| formula | space group | case | functional | result |
|---|---|---|---|---|
| CsRbTlBi | Imm2 | (010) surface, 12.5 Å film | HISS | ionization potential (IP) 2.08 eV |
| Sc6Ru5Ge | Immm | neutral Sc vacancy (next to 2 Ge, 6 Ru and 6 Sc), 24-atom cell, from the pure elements | SevenNet-0 (machine-learned potential) | formation energy 2.02 eV |